Calculated properties

ordered Cd₀.₈Zn₀.₂S [R3m] by HSE06 with spin-orbit coupling where it matters, averaged at 300 K, over all directions → average hole effective mass (HSE06) 1.12 m0
Ca₂N₂Pt [I4/mmm] by HSE06 with spin-orbit coupling where it matters, averaged at 300 K, over all directions (remark: without spin-orbit coupling) → average hole effective mass (HSE06) 0.62 m0
ZnAl2O4 spinel [Fd-3m] by HSE06 with spin-orbit coupling where it matters, averaged at 300 K, over all directions → average hole effective mass (HSE06) 1.82 m0
ClHg₃I₂Sb [Pm] by HSE06 with spin-orbit coupling where it matters, averaged at 300 K → average hole effective mass (HSE06) 0.29 m0
Ba2PrGaSe5 [Cmc21] by HSE06 with spin-orbit coupling where it matters, averaged at 300 K (remark: without spin-orbit coupling) → average hole effective mass (HSE06) 0.69 m0
In2S3 [R-3c] by HSE06 with spin-orbit coupling where it matters, averaged at 300 K, over all directions → average hole effective mass (HSE06) 0.91 m0
BiGa₂S₄ [P4/nnc] by HSE06 with spin-orbit coupling where it matters, averaged at 300 K, over all directions → average hole effective mass (HSE06) 2.42 m0
tetradymite-type Sb2Te2Se [R-3m] by HSE06 with spin-orbit coupling where it matters, averaged at 300 K, over all directions → average hole effective mass (HSE06) 0.08 m0
ordered Ba₀.₅Ca₀.₅TiO₃ [Pmm2] by HSE06 with spin-orbit coupling where it matters, averaged at 300 K, over all directions → average hole effective mass (HSE06) 1.45 m0
AcAlO3 [Pm-3m], carriers: holes by HSE06 with spin-orbit coupling where it matters, averaged at 300 K, over all directions → average hole effective mass (HSE06) 1.45 m0
Ca₆O₈Ti [Fm3̄m] by HSE06 with spin-orbit coupling where it matters, averaged at 300 K, over all directions → average hole effective mass (HSE06) 3.31 m0
GeS₄Zn₂ [I4̄2m] by HSE06 with spin-orbit coupling where it matters, averaged at 300 K, over all directions → average hole effective mass (HSE06) 1.12 m0
CdSe₄SnSr [Ama2] by HSE06 with spin-orbit coupling where it matters, averaged at 300 K → average hole effective mass (HSE06) 0.95 m0
As₂HgSn [I4̄2d] by HSE06 with spin-orbit coupling where it matters, averaged at 300 K, over all directions → average hole effective mass (HSE06) 0.29 m0
AgIn3As2S2 [P-4m2] by HSE06 with spin-orbit coupling where it matters, averaged at 300 K, over all directions → average hole effective mass (HSE06) 0.63 m0
10H-SZn by HSE06 with spin-orbit coupling where it matters, averaged at 300 K, over all directions → average hole effective mass (HSE06) 1.25 m0; vs experiment: SZn (wurtzite, P63mc): hole mass = 0.6 m_e
Ag₂O₃ [Fdd2] by HSE06 with spin-orbit coupling where it matters, averaged at 300 K, over all directions → average hole effective mass (HSE06) 2.04 m0
As₂O₂Sr₂Zn₃ [I4/mmm] by HSE06 with spin-orbit coupling where it matters, averaged at 300 K, over all directions → average hole effective mass (HSE06) 0.51 m0
AsNb₂S₁₀ [P2₁2₁2] by HSE06 with spin-orbit coupling where it matters, averaged at 300 K → average hole effective mass (HSE06) 2.94 m0
ordered ZnSiAs₀.₅P₁.₅ [C2] by HSE06 with spin-orbit coupling where it matters, averaged at 300 K, over all directions → average hole effective mass (HSE06) 0.419 m0
wurtzite-derived MoN₄Zn₃ by HSE06 with spin-orbit coupling where it matters, averaged at 300 K, over all directions → average hole effective mass (HSE06) 1.43 m0
ZnInAsSe [R3m] by HSE06 with spin-orbit coupling where it matters, averaged at 300 K, over all directions → average hole effective mass (HSE06) 0.28 m0
Ag₂BeS₄Sn [I4̄2m] by HSE06 with spin-orbit coupling where it matters, averaged at 300 K, over all directions → average hole effective mass (HSE06) 0.91 m0
Ga7BN8 [Cm] by HSE06 with spin-orbit coupling where it matters, averaged at 300 K, over all directions → average hole effective mass (HSE06) 1.69 m0